Computed values

a mean-field microkinetic model on r2SCAN+rVV10//rev-vdW-DF2 (worse than guessing on published processes) run on thermal ALD of Ni onto the Ni(111) surface, NiCp2 pulse then CH3CH(CH3)OH pulse, doses: 10 Pa for 2 s then 100 Pa for 10 s, with 5 s purges (remark: this model missed its lab check; the model has no sink for the precursor's carbon, so any that stays limits growth; no growth of Ni, with solid C favoured; that may be false, as this functional puts deposition too far uphill) finished: net Ni loading per cycle at T = 100 °C = 0.00 atoms/nm², net Ni loading per cycle at T = 200 °C = 0.00 atoms/nm², net Ni loading per cycle at T = 300 °C = 0.00 atoms/nm², net Ni loading per cycle at T = 400 °C = 0.00 atoms/nm²
a mean-field microkinetic model on rev-vdW-DF2 (worse than guessing on published processes) run on thermal ALD of NiSi on Ni/Si-terminated NiSi(010) (axes b < a < c) from Ni(acac)2, then Si2H6, doses: 10 Pa for 2 s then 100 Pa for 10 s, with 5 s purges, acac: acetylacetonate (remark: this model missed its lab check; the precursor already loosens a ligand as it lands; the model has no sink for the precursor's carbon, so any that stays limits growth; saturation is unsure, as dense layers rebuild the surface; no growth of NiSi, with solid SiO2 favoured; that may be false, as this functional puts deposition too far uphill) finished: net Ni loading per cycle at T = 100 °C = 0.00 atoms/nm², net Si loading per cycle at T = 100 °C = 0.00 atoms/nm², net Ni loading per cycle at T = 400 °C = 0.00 atoms/nm², net Si loading per cycle at T = 400 °C = 0.00 atoms/nm²